{"compound": "tetragonal AlBAs2", "space_group": "P-4m2", "system": "-3% biaxial strain in the (100) plane, other dimensions held", "method": "DFT-PBEsol", "energy relative to the unstrained cell [meV/atom]": 26.81, "mean in-plane stress, positive in tension [GPa]": -8.387}
{"compound": "Rh2CdHg3", "space_group": "Cmmm", "system": "-3% uniaxial strain along [010]", "method": "DFT-r2SCAN", "volume [Å³/atom]": 17.9}
{"compound": "rhombohedral Ga3AlP3N", "space_group": "R3m", "method": "N12", "calculated smallest direct gap [eV]": 0.295}
{"compound": "InGaSTe", "space_group": "P-3m1", "system": "-1.5% biaxial strain in the (0001) plane", "method": "rVV10", "energy relative to the unstrained cell [meV/atom]": 2.865, "mean in-plane stress, positive in tension [GPa]": -1.070}
{"compound": "rhombohedral InAl4P4As", "space_group": "R3m", "method": "DFT-HSE06", "calculated smallest direct gap [eV]": 2.804}
{"compound": "rhombohedral Sn7Se5Te2", "space_group": "R-3m", "method": "DFT-PBEsol", "lowest optical phonon at the zone centre (negative if imaginary) [cm⁻¹]": 26.70}
{"compound": "Tl2HfBr2I4", "space_group": "C2/m", "method": "DFT (LDA)", "mean electron effective mass [m_e]": 0.75}
{"compound": "Ti2TaGe3", "space_group": "Pmmm", "method": "DFT-HSE06", "formation energy [eV/atom]": -0.29}